First-principles data

Task: estimate the PET-OMat-S (machine-learned potential) result for Hf3Ru2NiGa2Al [Amm2].
Answer: formation enthalpy -0.6 eV per atom

Task: estimate the optB88-vdW result for Cd at the Al position (next to 6 Al and 6 Rh) in Rh2Al5 [P63/mmc, hexagonal] (1/20 substitution).
Answer: density of electronic states g(E) within roughly 0.4 eV on either side of the Fermi level 0.255 states/eV per atom

Q: What does SevenNet-0 (machine-learned potential) give for InAl8 [I4/mmm]?
A: The polycrystalline shear modulus in the Voigt-Reuss-Hill approximation is 7.15 GPa, the modulus of elasticity (Hill average) is 20.65 GPa, the elastic constant C11 is 66.24 GPa, the elastic constant C12 is 62.88 GPa, the elastic constant C13 is 51.04 GPa and the elastic constant C33 is 82.85 GPa.

Q: What does HSE03+SOC give for a (100) film of Sc3SiN (about 9 Å thick (on the ordered crystal's own axes), with Lu for the outermost Sc)?
A: The WF is 2.8 eV.

Q: What does PBEsol give for In8N4P2SbAs [P1, triclinic]?
A: The formation enthalpy is 0.1 eV per atom.

Task: estimate the r²SCAN+D3(BJ) result for neutral interstitial Pd in LaY2Pd9 [P4/mmm, tetragonal] (pure-element reservoirs, 24-atom supercell).
Answer: E_form 1.8 eV

Q: What does PBEsol give for a neutral Sn vacancy (next to 3 Ge and 1 Sn) in Sn3Ge7Si2 [C2] (36-atom cell, from the pure elements)?
A: The E_form is 1.2 eV.

Task: estimate the PBEsol result for the Zr3IrRh2Zn3(10-10) surface [P-62m, hexagonal] (6.3 Å slab).
Answer: WF 3.9 eV

Task: estimate the optB88-vdW result for neutral interstitial S in Zn7S6Se [Cm, monoclinic] (28 atoms/cell).
Answer: theoretical widest DOS gap near the Fermi level EF 1.591 eV and theoretical energy of the lowest unoccupied state relative to the highest occupied state 1.591 eV

Q: What does DD-RSH-CAM give for Te substituting for Se (next to 2 Ba, 1 Ca and 3 Sr) in BaSr2CaSe4 [P2/m] (1 in 16)?
A: The theoretical widest DOS gap near the Fermi level EF is 3.491 eV and the theoretical energy of the lowest unoccupied state relative to the highest occupied state is 3.491 eV.

Q: What does LDA give for a neutral missing Sr atom in BaSr2AlO [Pmmm, orthorhombic] (30 atoms/cell)?
A: The density of electronic states g(E) within roughly 0.4 eV on either side of the Fermi level is 0.679 states/eV per atom.

Q: What does r²SCAN+SOC give for a neutral missing Ga atom (site 3 of 3) in Y2PdCu3Ga4 [P-4m2, tetragonal] (30 atoms/cell)?
A: The density of electronic states g(E) within roughly 0.4 eV on either side of the Fermi level is 0.466 states/eV per atom.

Task: estimate the r²SCAN result for a (001) film of TaMoB (about 8 Å thick (on the ordered crystal's own axes), with W for the outermost Mo).
Answer: WF 3.9 eV

Task: estimate the HSE06 result for the Pt4NiCu5(100) surface [C2/m, monoclinic] (13.0 Å slab).
Answer: density of electronic states g(E) within roughly 0.2 eV on either side of the Fermi level 0.282 states/eV per atom, spin polarisation near the Fermi level -14.72 % and maximum spin magnetic moment on a single atom 1.410 μ_B

Q: What does PBEsol give for neutral antisite Fe on the Cr sublattice in CrFeNi6 [P4/mmm, tetragonal] (pure-element reservoirs, 32-atom supercell)?
A: The E_form is -0.3 eV.

Q: What does r²SCAN+SOC give for Pt at the Pd position (site 2 of 5) in Pd12AuBi3 [P4/mmm, tetragonal] (1/24 substitution)?
A: The density of electronic states g(E) within roughly 0.4 eV on either side of the Fermi level is 0.511 states/eV per atom.

Q: What does PBEsol give for the Pb4Se3Te(110) surface [P4/mmm, tetragonal] (9.3 Å slab)?
A: The CBM depth below vacuum is 3.9 eV.

Task: estimate the r²SCAN+SOC result for a neutral missing Zr atom in Hf3Zr3NiSb2 [P31m, trigonal] (27 atoms/cell).
Answer: density of electronic states g(E) within roughly 0.4 eV on either side of the Fermi level 0.783 states/eV per atom

Q: What does HSE12 give for the Al5PAsSb3(010) surface [Imm2, orthorhombic] (6.3 Å slab)?
A: The ionization potential (IP) is 5.4 eV.

Q: What does HSE06 give for Bi3O4Cl [P4/mmm, tetragonal]?
A: The a-axis lattice constant is 3.912 Å, the lattice constant c is 9.130 Å, the theoretical density is 8.633 g/cm³, the average nearest-neighbor distance is 2.409 Å and the mean bond length at the Cl site for 20-fold coordination is 3.606 Å.

Task: estimate the HSE06 result for HfAuAg [P4/mmm, tetragonal].
Answer: density of electronic states g(E) within roughly 0.2 eV on either side of the Fermi level 0.327 states/eV per atom

Q: What does LDA give for Sc4RuRh2Sn [R-3m, rhombohedral]?
A: The density of electronic states g(E) within roughly 0.4 eV on either side of the Fermi level is 0.528 states/eV per atom.

Q: What does r²SCAN give for Hf2CSi [P63/mmc, hexagonal]?
A: The atomic volume is 15 A^3/atom.

Task: estimate the r²SCAN+SOC result for the Hf2Te3(100) surface [P21/m, monoclinic] (13.9 Å slab) (remark: doubtful: it includes the strain energy of another functional's geometry).
Answer: surface energy per unit area 0.6 J/m²